{"compound": "Sr₃AlO₄F", "space_group": "I4/mcm, #140", "system": "Ge_Al, 1 out of 4", "method": "optB86b-vdW", "remark": "doubtful: it includes the strain energy of another functional's geometry", "substitution energy [eV]": 5.5}
{"compound": "1T-zirconium ditelluride", "system": "Ca_Zr, 1 out of 9", "method": "TM", "remark": "doubtful: it includes the strain energy of another functional's geometry", "substitution energy [eV]": 0.7}
{"compound": "Ca₂LaSe₃", "space_group": "P3̄m1, #164", "system": "P_Se (next to 3 Ca and 3 La), 1 out of 12", "method": "mBEEF", "remark": "doubtful: it includes the strain energy of another functional's geometry", "substitution energy [eV]": 0.5}
{"compound": "Ca₉Sn₃O₂", "space_group": "P3̄m1, #164", "system": "As_Sn (site 2 of 2), 1 out of 6", "method": "DFT-r2SCAN", "substitution energy [eV]": 0.0}
{"compound": "Mn5Si3-type Y₅Si₃", "system": "Ti_Y (15-fold site), 1 out of 20", "method": "SevenNet-l3i5 (machine-learned potential)", "substitution energy [eV]": 1.0}
{"compound": "Rb2NaMgF6", "space_group": "Fm-3m", "system": "Sc substituting for Mg, 1 in 4", "method": "DFT-r2SCAN", "remark": "doubtful", "substitution energy [eV]": -6.4}
{"compound": "CaScZn₄", "space_group": "F4̄3m, #216", "system": "Ag_Zn, 1 out of 16", "method": "r2SCAN-L", "remark": "doubtful: it includes the strain energy of another functional's geometry", "substitution energy [eV]": 0.2}
{"compound": "Chevrel-phase Mo₃Te₄", "system": "Au_Mo, 1 out of 12", "method": "vdW-DF3-opt2", "remark": "doubtful: it includes the strain energy of another functional's geometry", "substitution energy [eV]": 1.1}
{"compound": "MgLa₄Zn", "space_group": "P4/mmm, #123", "system": "Al_Mg, 1 out of 4", "method": "PET-OMat-S (machine-learned potential)", "substitution energy [eV]": -0.5}
{"compound": "V₄Rh₄Co", "space_group": "I4/mmm, #139", "system": "Cu_Rh, 1 out of 12", "method": "DFT-HSE06", "substitution energy [eV]": 1.3}
{"compound": "CaMg₂Ir", "space_group": "Cmcm, #63", "system": "Pb_Mg, 1 out of 16", "method": "DFT-PBEsol", "substitution energy [eV]": 0.0}
{"compound": "InGa₅P₄As₂", "space_group": "C222, #21", "system": "Si_As, 1 out of 4", "method": "DFT-PBEsol", "substitution energy [eV]": 1.4}
{"compound": "Ir₂NiCu₂Al₃", "space_group": "Cmm2, #35", "system": "Co_Ni, 1 out of 4", "method": "SevenNet-0 (machine-learned potential)", "substitution energy [eV]": 0.4}
{"compound": "Ca2RhPt3Si4", "space_group": "C222", "system": "Zn substituting for Si (site 3 of 3), 1 in 12", "method": "DFT-r2SCAN", "substitution energy [eV]": 0.9}
{"compound": "α-Ta2C", "space_group": "P-3m1", "system": "Lu substituting for Ta, 1 in 18", "method": "DFT-r2SCAN", "substitution energy [eV]": 1.2}
{"compound": "Zr₂TaSiC₄", "space_group": "P3m1, #156", "system": "Ga_Si, 1 out of 4", "method": "rMS-RPBEl", "remark": "doubtful: it includes the strain energy of another functional's geometry", "substitution energy [eV]": 0.2}
{"compound": "CuBiO₂", "space_group": "Immm, #71", "system": "H_O, 1 out of 16", "method": "r2SCAN+rVV10", "substitution energy [eV]": 3.5}
{"compound": "ScMnFe4", "space_group": "F-43m", "system": "Ru substituting for Fe, 1 in 16", "method": "DFT (LDA)", "remark": "doubtful: it includes the strain energy of another functional's geometry", "substitution energy [eV]": -0.6}
{"compound": "YCuOSe", "space_group": "P4/nmm", "system": "Ni substituting for Cu, 1 in 8", "method": "DFT-r2SCAN", "substitution energy [eV]": 0.6}
{"compound": "Ag₅Cu", "space_group": "P3̄m1, #164", "system": "Mn_Cu, 1 out of 4", "method": "MACE-MPA-0 (machine-learned potential)", "substitution energy [eV]": 0.2}
{"compound": "HfIrAl₅", "space_group": "P4/mmm, #123", "system": "Ti_Hf, 1 out of 4", "method": "r2SCAN+SOC", "substitution energy [eV]": 0.2}
{"compound": "ilmenite NiTiO3", "space_group": "R-3", "system": "As substituting for Ni, 1 in 8", "method": "DFT-HSE06", "remark": "not the ground state; doubtful: it includes the strain energy of another functional's geometry", "substitution energy [eV]": 4.0}
{"compound": "NbW3S7Te", "space_group": "P3m1", "system": "N substituting for S (site 4 of 7), 1 in 21", "method": "r2SCAN+D3(BJ)-ATM+SOC", "remark": "doubtful: it includes the strain energy of another functional's geometry", "substitution energy [eV]": 1.8}
{"compound": "Au₂Cu", "space_group": "I4/mmm, #139", "system": "Pd_Au, 1 out of 18", "method": "r2SCAN+rVV10", "substitution energy [eV]": -0.4}